| Compound | Space group | Case | Functional | ¹¹B nuclear quadrupole coupling eQV_zz/h [MHz] | Integrated spin magnetization in the atom's Voronoi volume [electrons] |
|---|---|---|---|---|---|
| h-BN | P63/mmc | Al on B's site next to C on B's site, at the measured lattice, charge 0, spin 1/2, about C1 symmetry, nucleus: B with 3 N at 1.42 to 1.48 Å, 2.49 Å from the atom with the most spin | r2SCAN on HSE06 geometries | 3.36 | 0.057 |